We ran perturbation theory (r²SCAN) on ordered Sn$_{0.5}$Ge$_{0.5}$Se in R3m (temperature: 900, bands: hse06, carriers: electrons, doping: 19) and found that its ε$_{∞}$ (AMSET input) is 12.8.

When Bi2In4S9 in P21/m is calculated with perturbation theory (r²SCAN), the ε$_{∞}$ (AMSET input) is 8.1.